Calculated properties

| compound | space group | method | electron effective mass [m_0] |
|---|---|---|---|
| PbHgZnSe3 | P3m1 | AM05 | 0.16 |